| Compound | Case | Functional | Remark | Result |
|---|---|---|---|---|
| Si(100)(2×1) with H–Si–Si–H dimers after replacement of H by I to a coverage of 0.8 × 10¹⁴ atoms/cm² | recoil ejection of SiI from the surface, kick along the outward normal to the group SiI as a whole, which has 3 Si-Si bonds to the surface and whose Si lies 2.29 Å below the highest atom, 1.18 nm² cell at 0 K | RPBE on r²SCAN geometries | the same calculation in r2SCAN missed its lab check on differences between elements' cohesive energies | ΔE for removal of neutral SiI to infinity (all atoms frozen) 5.64 eV |
| reconstructed clean monoclinic HfO2(001) in which each replaced O then gave way to 2 Cl, at 5.7 per nm² | recoil ejection of HfCl from the surface, kick along the outward normal to the group HfCl as a whole, which has 2 Hf-O and 3 Hf-Cl bonds to the surface and whose Hf lies 2.26 Å below the highest atom, 1.06 nm² cell at 0 K | RPBE on r²SCAN geometries | not checked against measurements | ΔE for removal of neutral HfCl to infinity (all atoms frozen) 15.64 eV |